intermetallic Sr₂Ca₂Pd₁₅ (R3̄m, #166) by r²SCAN → heat of formation -0.44 eV per atom
Nb4GaC2N (P-6m2) by r²SCAN → heat of formation -0.77 eV per atom
intermetallic TaVW₆ (Cmmm, #65) by r²SCAN → heat of formation -0.07 eV per atom
Ta2PtTe7 (C2/m) by r2SCAN+rVV10 → heat of formation -0.39 eV per atom
strontium cerium tantalum oxide Sr₂CeTaO₆ (P2₁/c, #14) by r2SCAN+U → heat of formation -3.48 eV per atom
(C₄H₄N₂)(C₆H₂O₄Cl₂) (P1̄, #2) by r2SCAN+rVV10 → heat of formation -0.28 eV per atom
GaAlS3 (Pnma) by r²SCAN → heat of formation -1.03 eV per atom
calcium ruthenium fluoride Ca₂RuF₈ (C2/m, #12) by r²SCAN → heat of formation -3.23 eV per atom
intermetallic Pt₆ZnBi (P4/mmm, #123) by r²SCAN → heat of formation -0.23 eV per atom
Zr2Pd2CuAgIn2 (P-4m2) by r²SCAN → heat of formation -0.50 eV per atom
intermetallic Zr₃Mn₂Cu (P4/mmm, #123) by r²SCAN → heat of formation -0.06 eV per atom
magnesium mercury chloride Mg₃HgCl₈ (R3̄m, #166) by r2SCAN+rVV10 → heat of formation -1.86 eV per atom
VNCl₄ (P1̄, #2) by r2SCAN+U+rVV10 → heat of formation -0.69 eV per atom
zirconium ruthenium germanide Zr₆RuGe₂ (P6̄2m, #189) by r²SCAN → heat of formation -0.61 eV per atom
yttrium manganese nickel phosphide YMnNiP₂ (I4̄m2, #119) by r²SCAN → heat of formation -0.98 eV per atom
intermetallic W₅MoAl₂ (P4̄m2, #115) by r²SCAN → heat of formation -0.11 eV per atom